crystal & symmetry & system & functional & result \\
\hline
rock-salt sodium bromide & - & (001)-oriented surface, thickness t = 9.1 Å & DFT (PBE) & average nearest-neighbour interatomic distance 2.976 Å; film thickness (nucleus to nucleus) 6.138 Å; shortest interatomic distance d$_{min}$ 2.939 Å \\
rhodium dioxide & P4$_{2}$/mnm & - & DFT (PBEsol) & density of states within about 0.2 eV of the Fermi energy 0.646 states/eV per atom \\
BaYbPBr & R3m & (11$\bar{2}$0)-oriented surface, thickness t = 6.7 Å & DFT (PBE) & average nearest-neighbour interatomic distance 2.879 Å; film thickness (nucleus to nucleus) 4.805 Å; shortest interatomic distance d$_{min}$ 2.731 Å \\
Ge$_{5}$HfN$_{8}$ & Pm & C dopant on a N site (C$_\text{N}$) (site 1 of 8), 1 of 16 replaced & AM05 & calculated width of the largest electronic gap close to E$_{F}$ 0.350 eV; calculated energy gap between occupied and unoccupied states 0.350 eV \\